| crystal | system | functional | remark | result |
|---|---|---|---|---|
| methylated a-SiO2 (SiOCH model) with 2.8 Si-CH3 and 1.4 OH per nm² | HCl adsorbed on a full inhibitor layer of acetic acid (bound by AcOH + OH* → C2H3O2* + H2O; 0.7 per nm²), 1.45 nm² supercell, gas pressure 10 Pa | transition-state theory on rev-vdW-DF2//r²SCAN+rVV10 | r2SCAN+rVV10 missed its lab check on layers' densities and losses; one patch of a glass that a learned potential made; the slab may have a lower form | log10(equilibrium coverage) of the molecularly adsorbed species at 250 °C, as a fraction of sites and with reactions neglected -7.5 |
| a-HfO2 (6.7 OH/nm²) | reaction O-H* + Hf(NMe2)4 → O-Hf(NMe2)3* + HNMe2 (Hf(NMe2)4 = tetrakis(dimethylamido)hafnium) at a full inhibitor layer of pinacolborane (bound by HBpin + H* → BC6H12O2* + H2; 3.3 per nm²), less one molecule per cell,, simulation cell cross-section 1.19 nm² | ωB97M-V//r²SCAN+rVV10 | not checked against measurements; a surface atom is drawn up, over an unknown barrier; one patch of a glass that a learned potential made | E(adsorbed products) − E(separated reactants) 0.88 eV |
| W(110) (clean surface) | reaction MoO2Br2 → MoO2Br* + Br* at a full inhibitor layer of bis(dimethylamino)dimethylsilane (bound by SiMe2(NMe2)2 → SiC4H12N* + C2H6N*; 1.3 per nm²), simulation cell cross-section 1.48 nm² | optB88-vdW//r²SCAN+rVV10 | not checked against measurements; other bonds change too; the inhibitors move aside, over an unknown barrier | E(adsorbed products) − E(separated reactants) -3.91 eV |
| Cu(111) (clean surface) | reaction HfCp(OMe)3 → Hf(C5H5)(OMe)2* + OMe* (HfCp(OMe)3 = (cyclopentadienyl)trimethoxohafnium) at a full inhibitor layer of acetic acid (bound by AcOH → C2H3O2* + ½ H2; 6.7 per nm²), simulation cell cross-section 1.48 nm² | rev-vdW-DF2//r²SCAN+rVV10 | not checked against measurements; an unconfirmed saddle; the inhibitors move aside, over an unknown barrier | energy of the transition state with respect to the separated reactants 1.90 eV; activation barrier relative to the adsorbed state 2.28 eV; transition-state destabilization by the inhibitor (positive if raised), inhibited minus uninhibited surface at their respective best sites 2.07 eV |
| bare TiN(100) | MoO2Cl2 adsorbed on a full inhibitor layer of iodoethane (bound by EtI → C2H5* + I*; 1.7 per nm²), less one molecule per cell,, 1.78 nm² cell | r²SCAN+rVV10 | its electronic state is in doubt; the inhibitors move aside, over an unknown barrier | nearest-neighbour distance from the molecule's Mo to surface N 2.02 Å; nearest-neighbour distance from the molecule's O to surface Ti 1.89 Å; height of the precursor's Mo relative to the undisturbed layer's topmost non-H atom -0.8 Å; Bader net charge of the adsorbate -1.53 e |
| H/Ru(0001) (θ = 1 ML, fcc hollows) | RuO4 adsorbed, simulation cell cross-section 1.01 nm² | r²SCAN+rVV10 | a lower, reacted state exists; includes a rearrangement of the surface | μ_cell(after adsorption) − μ_cell(before adsorption), positive for the positive end outward -0.34 e Å; ΔΦ 0.60 eV; ΔE_ZPE of adsorption 0.01 eV |